formula  symmetry  case  method  remark  result
diffusion of the pair of substitutional P and a vacancy on Ni sites along the Σ5 (310)[001] symmetric tilt grain boundary in CsCl-type NiAl  -  -  GGA-PBEsol  not checked against measurements; a lower path may exist  migration barrier (along [001]) 1.24 eV
amorphous In-Ga-Zn oxide (In:Ga:Zn = 1:3:2)  -  O atom (neighbours Ga at 1.82 Å (which has 4 O), Zn at 1.90 Å (4 O), In at 2.18 Å (5 O); 3.05 Å from the defect) at an O vacancy (charge 0; the missing O was bonded to 2 Ga and 1 Zn; nearest metals Ga at 1.7 Å, Ga at 1.7 Å, Zn at 2.8 Å, Ga at 3.2 Å and Ga at 3.3 Å)  r²SCAN with a full core hole  such values missed their lab check; a learned potential made the glass  shift of the onset of the O K-edge absorption (relative to the same atom without the defect) -0.14 eV; shift of the centroid of the O K-edge absorption (relative to the same atom without the defect) 0.03 eV
3C-SiC (F-43m) with Pb on 1.56% of the C sites (7.6×10²⁰ cm⁻³)  -  periodic array of neutral dopants, at the undoped r2SCAN lattice, no spin-orbit coupling  r²SCAN  not checked against measurements  shift on doping of the lowest level into which the conduction band edge splits -0.226 eV; spectral weight of the lowest level into which the conduction band edge splits 32 %; shift on doping of the second-lowest level into which the conduction band edge splits 0.067 eV; spectral weight of the second-lowest level into which the conduction band edge splits 65 %
amorphous indium gallium zinc oxide with an atomic ratio of In:Ga:Zn = 3:2:1  -  Zn atom (bonded to 4 O; to 5 O without the defect; 2.83 Å from the defect) at interstitial H (charge +1; as a hydroxyl; nearest metals Ga at 2.4 Å, Zn at 2.4 Å, Zn at 2.6 Å, In at 2.6 Å and In at 2.7 Å)  r²SCAN  such values missed their lab check; a learned potential made the glass  quadrupole coupling C_Q of ⁶⁷Zn 20.9 MHz; field-gradient asymmetry η 0.38
layered hexagonal (held flat) AlN with Ca on 8.33% of the cation sites and Hf on 8.33% of the cation sites  -  clamped to the wurtzite phase's (0001) plane at -3% biaxial strain, one quasi-random Al40Ca4Hf4N48 cell  HSE06 on r²SCAN+rVV10 geometries  this method missed its lab check  calculated band gap (counting any defect levels) 3.63 eV
Cp2MoH2 + TiCl4 → Cp2Mo(H)Cl + TiHCl3 exchange in the gas phase  -  -  ωB97M-V//ωB97X-D3(BJ)  not checked against measurements; the saddle lies below the separated products  activation enthalpy at 298 K (from separated reactants, singlet path) 78.4 kJ/mol
CuI* → Cu* + I* on Al-terminated θ-CuAl2(001) with 15.7 Al/nm² preadsorbed  -  1.46 nm² cell  RPBE//rev-vdW-DF2  this method puts whole depositions too far uphill; the surface itself rearranges; it may split as it lands; an adsorbed state may be short-lived  reaction energy (each species adsorbed separately) -0.17 eV
the reaction H2* → 2 H* on Mo(110) precovered with 6.2 I per nm²  -  1.12 nm² cell  rev-vdW-DF2  -  H-H distance in the transition state (breaking bond) 1.13 Å; magnitude of the transition state's imaginary frequency (rigid slab) 796 cm-1; net Bader charge on the adsorbate in the transition state -0.36 e; zero-point correction to the forward barrier -0.09 eV
interstitial Al in amorphous Ta2N  -  relaxed from the largest voids, mean over sites  RPBE on r²SCAN geometries  the same calculation in r2SCAN missed its lab check; a learned potential made the glass; a lower path may be missing; other atoms move most in some hops; the glass settled further at some sites; an estimate, as the glass settled further at some sites; single hops understate the barrier to diffusion  solution energy at the easiest hop's saddle (against bulk Al) 2.08 eV
HfZrO4  #7  N_O-Ti_Hf, polar orthorhombic phase, Hf and Zr in alternate (001) planes, charge +3, on the O site with 2 Hf at 2.04 to 2.13 Å and 1 Zr at 2.17 Å  r²SCAN  such values missed their lab check  initial-state O 1s binding-energy shift from the perfect crystal (one atom 3.1 Å from the defect's centre, the highest in value of 3 sorts there) 0.70 eV; initial-state O 1s binding-energy shift from the perfect crystal (one atom 3.2 Å from the defect's centre, the lower in value of 2 sorts there) 0.43 eV; initial-state O 1s binding-energy shift from the perfect crystal (one atom 3.2 Å from the defect's centre, the higher in value of 2 sorts there) 0.57 eV; initial-state O 1s binding-energy shift from the perfect crystal (one atom 3.4 Å from the defect's centre) 0.48 eV; initial-state O 1s binding-energy shift from the perfect crystal (one atom 3.5 Å from the defect's centre, the lower in value of 2 sorts there) 0.42 eV; initial-state O 1s binding-energy shift from the perfect crystal (one atom 3.5 Å from the defect's centre, the higher in value of 2 sorts there) 0.66 eV
amorphous oxide of In and Ga in the atomic ratio 2:1  -  O atom (bonded to 1 In and 2 Ga; to 2 In and 2 Ga without the defect; 2.89 Å from the defect) at an O vacancy (charge 0; the missing O was bonded to 2 In and 1 Ga; nearest metals Ga at 1.5 Å, In at 1.9 Å, In at 2.4 Å, In at 3.2 Å and Ga at 3.3 Å)  r²SCAN  such values missed their lab check; a learned potential made the glass  quadrupole coupling C_Q of ¹⁷O 2.90 MHz; field-gradient asymmetry η 0.55
amorphous oxide of Ga and Zn in the atomic ratio 5:1  -  O atom (bonded to 2 Ga and 1 Zn; 2.92 Å from the defect) at an O vacancy with one H 2.9 Å away (charge -1; as H on metal; the missing O was bonded to 3 Ga; the metals nearest to the vacant site are Ga at 1.6 Å, Ga at 1.6 Å, Ga at 2.1 Å, Ga at 3.4 Å and Ga at 3.4 Å)  r²SCAN  such values missed their lab check; a learned potential made the glass; metals trap two of the electrons  quadrupole coupling C_Q of ¹⁷O 4.80 MHz; field-gradient asymmetry η 0.37
sapphire (Al2O3)  -  Ga_Al-Ga_Al, charge 0, atom: O with 2 Al at 1.85 Å and 2 Ga at 2.05 Å, 2.0 Å from the defect  PBEsol ΔSCF on r²SCAN geometries  such values missed their lab check  core-level O 1s binding-energy shift (relative to the perfect crystal) -0.27 eV
fluorinated anatase TiO2(101), with 5.2 terminal F and 5.2 bridging F per nm², after adsorbing 1.7 HF per nm²  -  removal of one surface atom as TiF4(g), 1.16 nm² cell  RPBE//r²SCAN+rVV10  not checked against measurements; a rebuilt layer, which a real surface needn't reach; an upper bound  removal energy (at the easiest site found, with any ligands taken from the surface) 0.18 eV
N2O* → NO* + N* on Ru(0001) precovered with 2.9 PF3/nm²  -  1.02 nm² cell  r²SCAN+rVV10//rev-vdW-DF2  the same calculation in rev-vdW-DF2 missed its lab check on clean surfaces' barriers  activation barrier from the adsorbed reactant 0.16 eV; reverse activation barrier from the separately adsorbed products 2.34 eV; energy of the transition state relative to the gas-phase reactant -1.27 eV; energy of the transition state less that on the clean surface, both relative to the gas 0.09 eV
cubic BAs  -  point defect Ti_B, charge -1, 2 unpaired electrons, Ti relaxed off the site, like an interstitial beside a vacancy, no free-carrier scattering, 1e20 defects/cm³, 300 K, relaxation-time approximation  PBEsol (partly with r²SCAN force constants) + T-matrix and Boltzmann transport  the same calculation in r2SCAN missed its lab check on dopants that give free carriers; leaves out scattering by the defect's spin or reorientation; from a small supercell, whose images affect the defect strongly; sensitive to a small gap between the defect's levels  phonon frequency (below which 50% of the heat is carried) 1.2 THz; phonon mean free path (below which 50% of the heat is carried) 2700 nm
an NbOI2-type monolayer of NbOClBr (Cl above, Br below)  -  in a form with no polar shift, on the polar form's lattice  r²SCAN+rVV10  not checked against measurements  energy relative to the polar form 32.69 meV per 8-atom cell
initially unpassivated 4H-SiC(11-20) with 22.4 nm⁻² adsorbed H  -  removal of one surface atom as CH4(g), 1.07 nm² cell  rev-vdW-DF2//r²SCAN+rVV10  not checked against measurements; a rebuilt layer, which a real surface needn't reach; an upper bound  removal energy (at the easiest site found, with any ligands taken from the surface) 2.93 eV
IrCl3 on the Si-terminated IrSi(011) surface (axes b < a < c) with a precoverage of 8.3 I per nm²  -  1.57 nm² cell  optB88-vdW//rev-vdW-DF2  the same calculation in rev-vdW-DF2 missed its lab check on clean surfaces; the layer rearranges into a higher form than its reference, and a lower one may exist; it may split as it lands; a bond is so stretched that an adsorbate may be little more than its pieces; an adsorbed state may be short-lived; the clean surface was searched harder than the layer  change in adsorption energy from the clean surface (positive if weaker) 2.40 eV
MgZn7Se8  F-43m  Ca on Zn's site, an ordered alloy, on the 4b site with 4 Se neighbours at a mean 2.47 Å, with the pure elements as reservoirs  r²SCAN with HSE06 band edges  not checked against measurements  formation energy with Fermi level in mid gap -1.77 eV; most stable charge with Fermi level in mid gap 0.00 e
(101) surface of α-cristobalite SiO2 with 4.9 Q³ silanols per nm²  -  reaction O-SiH3* + tBuOH → O-SiH2(OtBu)* + H2 (co-reactant's ligand exchange; following O-H* + SiH3(NiPr2) → O-SiH3* + HNiPr2; the grafted Si is bonded to one O of the surface), 1.63 nm² cell  transition-state theory on HSE06-D3(BJ)//r²SCAN+rVV10  r2SCAN+rVV10 missed its lab check on barriers; a higher saddle may lie on the way  log10 of the rate constant of crossing the barrier in s⁻¹ (from the adsorbed state, 100 °C) -9.0; log10 of the rate constant of crossing the barrier in s⁻¹ (from the adsorbed state, 200 °C) -4.8; log10 of the rate constant of crossing the barrier in s⁻¹ (from the adsorbed state, 300 °C) -2.0; log10 of the rate constant of crossing the barrier in s⁻¹ (from the adsorbed state, 400 °C) -0.1
ClF3 on unpassivated, bare Pd(111)  -  coverage 0.95 per nm², reacted: split into Cl (on Pd) and 3 × F (on Pd), 3 Cl-F bonds opened  vdW-DF2  -  shortest bond from adsorbate Cl to surface Pd 2.51 Å
amorphous In-Ga-Zn oxide (In:Ga:Zn = 2:1:3)  -  Zn atom (bonded to 5 O; 3.26 Å from the defect) at an O vacancy holding one H (charge -1; as H on metal; the missing O was bonded to 2 In and 1 Ga; nearest metals Ga at 2.0 Å, In at 2.4 Å, In at 2.4 Å, Zn at 3.1 Å and Ga at 3.1 Å)  LAK on r²SCAN geometries  such values missed their lab check; a learned potential made the glass; it may ionize in a larger cell; metals trap two of the electrons, and in HSE06 such forms are almost never as stable as charge +1; includes a lasting rearrangement of the glass  quadrupole coupling C_Q of ⁶⁷Zn 8.4 MHz
zinc-blende InP  -  point defect P_i, charge +3, Td symmetry  PBEsol at r²SCAN's lattice  further local modes may be missing; may depend on the cell's size and k-points  mean distance from P to 4 P neighbours (for the defect's P) 2.380 Å
a 3-atom Mg cluster on bare β-Si3N4(0001)  -  lowest form found, unreacted with the surface  r²SCAN+rVV10  this method missed its lab check; the intact adatom is only metastable; the surface is metastable, as it has a lower form  binding energy per atom against isolated adatoms (positive if bound) -0.18 eV; energy to detach one atom as an isolated adatom -0.31 eV
reaction RuCl* → Ru* + Cl* on Ru/Si-terminated CsCl-type RuSi(110) precovered with 14.4 Si per nm²  -  0.97 nm² cell  r²SCAN+rVV10//rev-vdW-DF2  the same calculation in rev-vdW-DF2 missed its lab check on clean surfaces' barriers; an adsorbed state may be short-lived; the surface itself rearranges  activation barrier from the adsorbed reactant 0.09 eV
hydroxylated m-ZrO2(-111) at a bridging OH coverage of 4.5 nm⁻²  -  C atom (bonded to 2 H, C and I) of intact adsorbed EtI, coverage 0.75 per nm²  r²SCAN ΔSCF on r²SCAN+rVV10 geometries  not checked against measurements  core-level C 1s binding-energy shift (relative to C bonded to 2 H, C and I in gaseous EtI) -0.96 eV; initial-state part of the C 1s shift (relative to C bonded to 2 H, C and I in gaseous EtI) 0.34 eV; final-state (screening) part of the C 1s shift (relative to C bonded to 2 H, C and I in gaseous EtI) -1.30 eV
rutile SnO2  -  Al_Sn-N_O, charge -1, spin 1/2, about C2v symmetry, nucleus: O with 1 Al at 1.97 Å and 2 Sn at 2.04 to 2.05 Å, 2.79 Å from the atom with the most spin, mean of 4 alike  PBEsol on HSE06 geometries  -  isotropic ¹⁷O hyperfine coupling a -2.50 MHz; axial ¹⁷O hyperfine coupling b (A∥ = a + 2b) -3.62 MHz; quadrupole coupling eQVzz/h of ¹⁷O 5.66 MHz; net spin on the atom (in its Voronoi cell) 0.021 electrons
bare RuAl(110)  -  C atom (bonded to 2 H, N and C) of intact adsorbed EtNH2, coverage 1.00 per nm²  r²SCAN ΔSCF on r²SCAN+rVV10 geometries  not checked against measurements  core-level C 1s binding-energy shift (relative to C bonded to 2 H, N and C in gaseous EtNH2, after adding the adsorbate-free surface's work function) -0.49 eV; initial-state part of the C 1s shift (relative to C bonded to 2 H, N and C in gaseous EtNH2, after adding the adsorbate-free surface's work function) 1.72 eV; final-state (screening) part of the C 1s shift (relative to C bonded to 2 H, N and C in gaseous EtNH2, after adding the adsorbate-free surface's work function) -2.21 eV
lone Sb ad-atom directly on ZrN(100), with no layer in between  -  -  transition-state theory on rev-vdW-DF2 with r²SCAN+rVV10's prefactor  the same calculation in r2SCAN+rVV10 missed its lab check on barriers; the program warned about an electronic state  rate per path of hopping in the easiest direction (25 °C) 0.00030 s⁻¹; rate per path of hopping in the easiest direction (100 °C) 0.51 s⁻¹; rate per path of hopping in the easiest direction (250 °C) 2500 s⁻¹; rate per path of hopping in the easiest direction (400 °C) 270000 s⁻¹
amorphous oxide of In and Ga in the atomic ratio 1:5  -  Ga atom (bonded to 4 O at 1.82 to 1.91 Å), defect-free, quenched sample 6  LAK on r²SCAN geometries  such values missed their lab check; a learned potential made the glass  quadrupole coupling C_Q of ⁷¹Ga -10.1 MHz
the gas-phase protolysis Ti(CH3)Cl3 + (CH3)3CNH2 → Ti((CH3)3CNH)(CH3)Cl2 + HCl  -  -  ωB97X-D3(BJ)  -  Ti-N distance (new bond in the first product) 1.84 Å; Ti-N Mayer bond order (new bond in the first product) 1.21; Hirshfeld charge on the Ti in the first product 0.47 e; H-Cl distance (new bond in the second product) 1.28 Å; H-Cl Mayer bond order (new bond in the second product) 0.99